Calculated properties

[r²SCAN] face-centered cubic nickel: density of states N(E) averaged over approximately EF ± 0.2 eV = 1.290 states/eV per atom, mean Fermi velocity ⟨vF⟩ = 3.403 10⁵ m/s, spin polarization near the Fermi level = -78.05 %, maximum local spin moment = 0.734 μB; vs lab value: ordered moment = 0.6 μB (fcc, for Ni, 0 K, neutron diffraction)
[r²SCAN] AlCoFe4 (P4/mmm): density of states N(E) averaged over approximately EF ± 0.2 eV = 0.560 states/eV per atom, spin polarization near the Fermi level = -44.47 %, maximum local spin moment = 2.911 μB
[HSE] Pd4Rh (10-11) (R-3m), slab thickness = 4.7 Å (remark: doubtful: the average over energy may be far from the value at the Fermi level itself, and can even change the other way): density of states N(E) averaged over approximately EF ± 0.2 eV = 0.847 states/eV per atom
[HSE] Al3Mo2V2 (R-3m): density of states N(E) averaged over approximately EF ± 0.2 eV = 0.595 states/eV per atom